[SCAN] LiLuS2 (R-3m), (0001)-plane biaxial strain: -4.5%: direction-averaged hole mass m_h (harmonic mean) = 0.522 m0
[HSEsol] Sr2AuBiO6 (C2/m): computed energy gap = 2.83 eV
[r2SCAN] Nb4Ir3Rh (Pmmm): cell parameter a = 3.863 Å, cell length b = 4.049 Å, length of lattice vector c = 8.072 Å, D_calc = 13.82 g/cm³, mean nearest-neighbour distance = 2.789 Å
[r2SCAN] Ni2AgS4 (P2/m), fixed Pt2AgS4 cell: density of states within about 0.4 eV of the Fermi energy = 0.421 states/eV per atom